Calculated properties

compound & case & theory & core-level Si 2p3/2 binding energy (from the vacuum level of the adsorbate-free surface, calibrated to one measured line) [eV] & core-level Si 2p3/2 binding-energy shift (relative to the substrate's own line) [eV] \\
\hline
clean Si(100)-p(2×2) surface with asymmetric dimers & surface Si atom (bonded to 3 Si, and to N of the adsorbate; 0.3 Å below the adsorbate-free surface's top heavy atom) beside intact adsorbed NMe3, surface coverage 0.85 nm⁻² & PBEsol ΔSCF on r²SCAN+rVV10 geometries & 105.08 & 0.74 \\